DFT results

At the DD-RSH-CAM level, rhenium at the beryllium position (Re_Be) in wurtzite beryllia (space group P6_3mc, no. 186) shows a dNN(Re–O) at q = -4 of 1.95 Å, a distance of the Re atom from the lattice site, charge -4 of 0.45 Å, a dNN(Re–O) at q = -5 of 1.99 Å and a distance of the Re atom from the lattice site, charge -5 of 0.45 Å.
At the DFT-r2SCAN level, rhenium at the titanium position (Re_Ti) in cubic STO shows a dNN(Re–O) at q = -3 of 2.00 Å and a distance of the Re atom from the lattice site, charge -3 of 0.00 Å.